Computed values

Q: What does transition-state theory on optB88-vdW//r2SCAN+rVV10 (no better than guessing on published processes) give for the initial uptake of hydridodimethylaluminium with no inhibitor on clean TiN(100) versus amorphous SiO₂ with a surface OH density of 4.1 per nm² (precursor pressure of 10 Pa) (remark: r2SCAN+rVV10 missed its lab check on sticking probabilities; first steps on ideal surfaces, not a film's selectivity; one patch of a glass that a learned potential made; the slab has a lower form; this approach missed its lab check on selectivity; uptake on TiN(100) may be too high)?
A: The log₁₀ of the uptake selectivity ratio, TiN(100) over SiO₂, at 150 °C is 0.0 and the log₁₀ of the uptake selectivity ratio, TiN(100) over SiO₂, at 250 °C is 0.0.